Computed values

- Pb₄Zn₃S₇ (R3m): PET-OMat-S (machine-learned potential) (remark: doubtful: it relaxed to a cell whose proportions differ from the given one's by over 8%) frequency of the lowest Γ-point optical mode (negative values denote imaginary frequencies) -40.81 1/cm
- Cu₂Pd₂In₃Sn (Pmm2): MACE-MPA-0 (machine-learned potential) frequency of the lowest Γ-point optical mode (negative values denote imaginary frequencies) 35.44 1/cm